DFT results

With r²SCAN on r²SCAN+rVV10 geometries, we obtain for a free-standing (110) film of 6 cation layers cut from tetragonal (P42/nmc) Hf0.5Zr0.5O2 (indexed on a 3.6 × 3.6 × 5.2 Å cell, Hf and Zr in alternate planes, with 1 H2O taken up on each face per 26 Å² cell) (remark: the same calculation in r2SCAN+rVV10 missed its lab check; the bare film is only metastable; it may have no barrier to the lower form; only metastable) a ΔE$_{ads}$ per H$_2$O vs. the bare slab (exothermic if negative) of -1.908 eV.
With PBEsol on r²SCAN+rVV10 geometries, we obtain for a free-standing (0001) film of 2 cation layers cut from wurtzite (P63mc) AlN (2×2 cell, with 3 × (OH⁻ added on the positive face and H⁺ added on the negative face) per 33 Å² cell) (remark: not checked against measurements; it may have no barrier to the lower form; rough, as the bare film leaves this phase; only metastable) an E$_{ads}$ per charge pair put on the faces of the bare film by taking up H$_2$O (negative if favourable) of -1.871 eV.
With HSE06 on r²SCAN+rVV10 geometries, we obtain for a vacuum-separated ZrO$_2$ (010) slab containing 6 cation planes and constructed from the non-centrosymmetric orthorhombic structure (space group Pca2_1) (c as polar axis, both surfaces N-substituted, each with 1 × 2 N replacing 1 × 3 O per 27 Å²) (remark: not checked against measurements; the bare film is only metastable) a substitution energy relative to the bare film per 3 O replaced with 2 N, with NH$_3$ as reactant and H$_2$O as product (negative if favourable) of 4.485 eV and an ionisation potential shift relative to the clean slab (measured from the bulk valence band maximum, averaged over the two faces) of -1.78 eV.
Calculations on a vacuum-separated HfO$_2$ (011) slab containing 8 cation planes and constructed from the non-centrosymmetric orthorhombic structure (space group Pca2_1) (polar c axis, coverage of 3 NH$_3$ per 37 Å² on each face) with r²SCAN on r²SCAN+rVV10 geometries (remark: not checked against measurements; includes the effect of the field from its faces' net charge; the bare film is only metastable; it may have no barrier to the lower form; only metastable) yield a ΔE$_{ads}$ per NH$_3$ vs. the bare slab (exothermic if negative) of -1.029 eV.
Calculations on a free-standing (0001) film of 6 cation layers cut from wurtzite (P63mc) ZnO (2×2 cell, with 3 × (Cl⁻ added on the positive face and H⁺ added on the negative face) per 36 Å² cell) with PBEsol on r²SCAN+rVV10 geometries (remark: not checked against measurements; unsure, as the film's gap is nearly or fully closed in r2SCAN+rVV10; includes the effect of the field from its faces' net charge; the bare film is only metastable) yield an E$_{ads}$ per charge pair put on the faces of the bare film by taking up HCl (negative if favourable) of -2.021 eV.